Calculated properties

formula	symmetry	system	method	remark	result
tetragonal BiCuAu5	P4/mmm, No. 123	substitutional nickel on the copper site, 1 out of 4	r2SCAN meta-GGA	-	substitution energy E_sub 0.5 eV
hexagonal BiInMnZr6	P-6, No. 174	-	r²SCAN-L	-	density of states within about 0.4 eV of the Fermi energy 1.089 states/eV per atom
tetragonal Pd2Pt9V	P4/mmm, No. 123	substitutional gold on the platinum site (site 4 of 4), 1 out of 36	r2SCAN meta-GGA	-	length of lattice vector a 3.912 Å; cell parameter along the c axis 11.80 Å; average bond length at the dopant site (12 nearest neighbors) 2.790 Å; relative change in volume per atom 0.579 %
Pb4Cd2Se3Te3	Cm	In substituting for Pb (site 2 of 4), 1 in 12	DFT (PBEsol)	-	substitution energy E_sub 0.3 eV
monoclinic SnSi2	Pm, No. 6	-	optB88-vdW	-	computed largest gap near EF 0.279 eV; computed E_LUMO − E_HOMO 0.279 eV
tetragonal Zn2Ni3W(110) surface	P4/mmm, No. 123	7.5 Å thick layer	HSE06 hybrid DFT	-	density of states within about 0.2 eV of the Fermi energy 0.414 states/eV per atom
D022 Pd3Nb	-	substitutional titanium on the palladium site (site 2 of 2), 1 out of 27	r2SCAN meta-GGA	-	length of lattice vector a 3.903 Å; cell parameter along the c axis 8.063 Å; average bond length at the dopant site (12 nearest neighbors) 2.789 Å; relative change in volume per atom 0.549 %
triclinic V2BaP4O14	P-1, No. 2	substitutional chlorine on the oxygen site (site 5 of 7), 1 out of 28	TM	doubtful: it includes the strain energy of another functional's geometry	substitution energy E_sub 3.7 eV
cubic CmO2(111) surface	Fm-3m, No. 225	9.3 Å thick layer	DFT (PBEsol)	doubtful	work function 5.4 eV
tetragonal ordered CaSnSe0.5S1.5	I4/mmm, No. 139	-	r2SCAN meta-GGA	-	K0 58 GPa
cubic AlNiRuMg(110) surface	F-43m, No. 216	8.4 Å thick layer	DFT (PBEsol)	-	work function 4.3 eV
hexagonal NiBaO3	P63mc, No. 186	substitutional titanium on the nickel site, 1 out of 6	PBEsol+DMFT	-	long-time d-shell moment in the paramagnet (maximum over sites) 0.046 Bohr magnetons; maximum instantaneous local moment of a d shell 1.189 Bohr magnetons